Simulation summary

Q: What does r2SCAN ΔSCF on r2SCAN+rVV10 geometries give for a C atom (in C7H9Ru; bonded to H, 2 C and Ru; one of 4 alike) of the adsorbed product of the step N-H* + Ru(EtCp)2 → N-Ru(EtCp)* + EtCpH on β-Si₃N₄(0001) surface with 6.0 NH₂ and 6.0 NH groups per nm² (adsorption density 0.67 nm⁻²) (remark: not checked against measurements; the product may have lower forms)?
A: The core-level C 1s binding-energy shift (relative to C bonded to H, 2 C and Ru in gaseous Ru(EtCp)2, 1.43, 1.43 and 2.18 Å from its heavy neighbours) is -1.14 eV, the initial-state part of the C 1s shift (relative to C bonded to H, 2 C and Ru in gaseous Ru(EtCp)2, 1.43, 1.43 and 2.18 Å from its heavy neighbours) is -0.28 eV and the final-state (screening) part of the C 1s shift (relative to C bonded to H, 2 C and Ru in gaseous Ru(EtCp)2, 1.43, 1.43 and 2.18 Å from its heavy neighbours) is -0.86 eV.

Task: estimate the HSE06 ΔSCF on r2SCAN+rVV10 geometries result for a C atom (in C6H16HfN2; bonded to 3 H and N; C-N 1.47 Å) of reacted Hf(NEtMe)4 (split into C6H16HfN2 (on O and Si) and 2 × C3H8N (on Si)) on dried amorphous SiO2, with strained, exposed Si and 1.4 free OH per nm² (coverage 0.69 per nm²) (remark: not checked against measurements; one small patch, and a learned potential made the glass; the surface is metastable, as it has a lower form; other products may be lower).
Answer: XPS chemical shift of C 1s referenced to C bonded to 3 H and one N in TEMAHf vapor -0.09 eV

Task: estimate the r2SCAN ΔSCF on r2SCAN+rVV10 geometries result for a C atom (bonded to 2 O and C, and to O of the surface) of intact adsorbed CF3COOH on Ir(111)-(2×2)-O (θ = 1/4, fcc sites) (adsorption density 0.98 nm⁻²) (remark: not checked against measurements; at best metastable, as a reacted form is lower; a bond of the surface opens).
Answer: binding-energy shift ΔEB of the C 1s level from that of C bound to 2 O and one C in gaseous CF₃COOH after addition of the adsorbate-free surface's work function φ -2.89 eV, initial-state (IS) contribution to the C 1s core-electron binding energy (CEBE) shift from C coordinated by 2 O and one C in gaseous CF₃COOH, corrected by adding the adsorbate-free substrate's work function 0.48 eV and final-state contribution to the C 1s core-level shift relative to C bonded to 2 O and C in gas-phase CF₃COOH after adding the work function of the adsorbate-free surface -3.37 eV

Q: What does r2SCAN ΔSCF on r2SCAN+rVV10 geometries give for a C atom (in C8H13HfO; bonded to 3 H and O) of the adsorbed product of the step O-H* + Hf(MeCp)2Me(OMe) → O-Hf(MeCp)Me(OMe)* + MeCpH on surface-hydroxylated m-HfO₂(-111) (2.3 OH_t and 2.3 OH_br per nm²) (adsorption density 0.76 nm⁻²) (remark: not checked against measurements; the product may have lower forms)?
A: The core-level C 1s binding-energy shift (relative to C bonded to 3 H and O in gaseous Hf(MeCp)2Me(OMe)) is -0.38 eV, the initial-state part of the C 1s shift (relative to C bonded to 3 H and O in gaseous Hf(MeCp)2Me(OMe)) is 0.69 eV and the final-state (screening) part of the C 1s shift (relative to C bonded to 3 H and O in gaseous Hf(MeCp)2Me(OMe)) is -1.07 eV.

Q: What does PBEsol ΔSCF on r2SCAN+rVV10 geometries give for a C atom (in C11H22HfN3; bonded to 3 H and N; one of 6 alike) of reacted HfCp(NMe2)3 (split into C11H22HfN3 (on Al and Ru) and H (on Ru)) on bare RuAl(110) (coverage 1.00 per nm²) (remark: not checked against measurements; other products may be lower)?
A: The C 1s CLS (ref.: C bonded to 3 H and N in HfCp(NMe2)3 gas, WF of adsorbate-free surface added) is -0.75 eV.

Task: estimate the PBEsol ΔSCF on r2SCAN+rVV10 geometries result for a C atom (in CH3Cl2Si; bonded to 3 H and Si) of reacted SiMeCl3 (split into CH3Cl2Si (on Al and O) and Cl (on Al)) on bare (0001) surface of α-Al₂O₃ (adsorption density 0.73 nm⁻²) (remark: not checked against measurements; other products may be lower).
Answer: core-level C 1s binding-energy shift (relative to C bonded to 3 H and Si in gaseous SiMeCl3) -1.85 eV

Task: estimate the r2SCAN ΔSCF on r2SCAN+rVV10 geometries result for a C atom (in CH3; bonded to 3 H, and to Si of the surface) of reacted AlMe2Cl (split into CH3AlCl (on Si) and CH3 (on Si)) on clean Si(100)-p(2×2) with buckled dimers (adsorption density 0.85 nm⁻²) (remark: not checked against measurements; other products may be lower).
Answer: C 1s core-level shift with respect to C bound to 3 H and Al in gaseous dimethylaluminum chloride -1.19 eV, initial-state part of the C 1s shift (relative to C bonded to 3 H and Al in gaseous AlMe2Cl) 0.76 eV and final-state (screening) part of the C 1s shift (relative to C bonded to 3 H and Al in gaseous AlMe2Cl) -1.95 eV

Q: What does RPBE ΔSCF on r2SCAN+rVV10 geometries give for a C atom (in C3H5O; bonded to 3 H and C) of reacted EtCOOH (split into C3H5O (on Co and Si) and OH (on Si)) on adsorbate-free CoSi₂(111) cut to expose an intact Si-Co-Si sandwich layer (adsorption density 0.91 nm⁻²) (remark: not checked against measurements; other products may be lower)?
A: The ΔBE (C 1s, adsorbate-free surface WF added) vs. C bonded to 3 H and C in EtCOOH gas is -1.35 eV.

Task: estimate the RPBE ΔSCF on r2SCAN+rVV10 geometries result for a C atom (in C4F2; bonded to C, and to N and 2 Ta of the surface) of reacted hexafluorobutadiene (split into C4F2 (on N and Ta) and 4 × F (on Ta)) on bare, distorted (100) surface of cubic TaN (adsorption density 0.65 nm⁻²) (remark: not checked against measurements; the thin slab distorts; the surface is metastable, as it has a lower form; the slab is probably too thin, so it may be 0.4 eV off; other products may be lower).
Answer: binding-energy shift ΔEB of the C 1s level from that of C bound to 2 F and one C in gaseous C₄F₆ after addition of the adsorbate-free surface's work function φ -8.25 eV

Q: What does PBEsol ΔSCF on r2SCAN geometries give for N-site C paired with interstitial H (C_N–Hᵢ) in AlN (charge 0, atom: C with 1 H at 1.09 Å and 4 Al at 1.94 to 1.99 Å, part of the defect) (remark: such values missed their lab check)?
A: The C 1s core-level binding energy shift relative to substitutional C on the N site in charge state -1 is 2.17 eV.

Task: estimate the HSE06 ΔSCF on r2SCAN+rVV10 geometries result for a C atom (bonded to H and 2 C; one of 6 alike) of intact adsorbed MgCp2 on bare amorphous InGaZnO4 (coverage 0.86 per nm²) (remark: not checked against measurements; one small patch, and a learned potential made the glass; partly dissociated, with a bond stretched by over 18%; at best metastable, as a reacted form is lower).
Answer: ΔBE(C 1s) vs. C bonded to H, 2 C and Mg in MgCp2(g) -0.41 eV

Task: estimate the PBEsol ΔSCF on r2SCAN geometries result for Si-site P paired with a vacancy on the C sublattice (P_Si–V_C) in 4H-SiC (4H polytype, charge -1, on the C site with 4 Si at 1.89 Å and the Si site with 4 C at 1.89 to 1.90 Å, atom: C with 1 P at 1.88 Å and 3 Si at 1.89 to 1.91 Å, 1.9 Å from the defect) (remark: such values missed their lab check).
Answer: C 1s BE shift referenced to the same crystallographic site in the pristine host 0.15 eV and C 1s XPS chemical shift vs. the mean of all carbon sites in the defect-free crystal 0.18 eV

Task: estimate the RPBE ΔSCF on r2SCAN+rVV10 geometries result for a C atom (in C2H5S; bonded to 3 H and C) of reacted EtSH (split into C2H5S (on Mo) and H (on Mo)) on Mo(110) with half a monolayer of O adsorbed at three-fold hollows in a (2×1) pattern (adsorption density 0.89 nm⁻²) (remark: not checked against measurements; other products may be lower; the hole is probably overscreened in this small cell).
Answer: core-level C 1s binding-energy shift (relative to C bonded to 3 H and C in gaseous EtSH, after adding the adsorbate-free surface's work function) -0.91 eV

Q: What does PBEsol ΔSCF on r2SCAN+rVV10 geometries give for a C atom (bonded to H, N and 2 C; C-N 1.44 Å, C-C 1.52 Å) of intact adsorbed SiH3(NiPr2) on bare Ru(0001) (coverage 0.99 per nm²) (remark: not checked against measurements; at best metastable, as a reacted form is lower)?
A: The core-level C 1s binding-energy shift (relative to C bonded to H, N and 2 C in gaseous SiH3(NiPr2), after adding the adsorbate-free surface's work function) is -0.91 eV.

Task: estimate the r2SCAN ΔSCF on r2SCAN+rVV10 geometries result for a C atom (in C3H9Si; bonded to 3 H and Si; one of 3 alike) of reacted SiMe3Cl (split into C3H9Si (on O) and Cl (on Zr)) on bare, unpassivated (-111) surface of the monoclinic polymorph of ZrO₂ (adsorption density 0.75 nm⁻²) (remark: not checked against measurements; other products may be lower).
Answer: C 1s binding energy shift relative to C bonded to 3 H and one Si in gas-phase SiMe3Cl -0.77 eV, initial-state part of the C 1s shift (relative to C bonded to 3 H and Si in gaseous SiMe3Cl) 0.28 eV and final-state (screening) part of the C 1s shift (relative to C bonded to 3 H and Si in gaseous SiMe3Cl) -1.05 eV

Task: estimate the PBEsol ΔSCF on r2SCAN+rVV10 geometries result for a C atom (in C2H6Ga; bonded to 3 H and Ga; one of 2 alike) of the adsorbed product of the step O-H* + GaMe3 → O-GaMe2* + CH4 on hydroxylated β-Ga2O3(010), with 5.8 terminal OH and 5.8 bridging OH per nm² (coverage 0.73 per nm²) (remark: not checked against measurements; the product may have lower forms).
Answer: C 1s core-level shift relative to C bonded to 3 H and Ga in gas-phase GaMe3 -1.18 eV